{"compound": "ScInO₃", "space_group": "P2/m", "method": "MACE-MPA-0 (machine-learned potential)", "GH [GPa]": 12.95, "modulus of elasticity (Hill average) [GPa]": 35.79, "Poisson's ratio (Hill)": 0.382, "longitudinal wave velocity of the polycrystalline aggregate [km/s]": 4.522, "S-wave velocity of the polycrystalline material [km/s]": 1.978, "Debye temperature (elastic) [K]": 241.6}
{"compound": "Ti₃S₅", "space_group": "C2/c", "method": "MACE-MPA-0 (machine-learned potential)", "remark": "without LO-TO splitting", "highest-frequency Γ mode without LO–TO splitting [cm⁻¹]": 344}
{"compound": "Cu₂Ag₆In", "space_group": "Immm", "method": "DFT-LDA", "remark": "doubtful: it includes the strain energy of another functional's geometry", "enthalpy of formation [eV atom⁻¹]": 0.07}
{"compound": "PbMg5Se6", "space_group": "C2/m", "method": "DFT (PBEsol)", "Mg-site bond length averaged over the 6 nearest neighbours [Å]": 2.764}
{"compound": "cadmium(II) sulfide", "space_group": "R3m", "system": "external pressure of 1.5 GPa", "method": "DFT (r2SCAN)", "effective mass of electrons [m0]": 0.16, "measured": "CdS (hexagonal, P63mc) at ambient pressure: electron mass = 0.21 m_e"}
{"compound": "Ni5CoCu4Bi2", "space_group": "Cm", "method": "DFT-LDA", "density of electronic states g(E) within roughly 0.4 eV on either side of the Fermi level [states/eV per atom]": 0.883, "degree of spin polarisation around EF [%]": -33.20, "maximum site-projected spin moment [μ_B]": 1.500}
{"compound": "Au₂SiO₃", "space_group": "P2₁/m", "method": "DFT-LDA", "remark": "doubtful: it includes the strain energy of another functional's geometry", "enthalpy of formation [eV atom⁻¹]": -1.28}
{"compound": "ZnScPdNi", "space_group": "F4̄3m", "method": "hybrid DFT (HSE06)", "mean atomic volume [Å3/atom]": 15.0}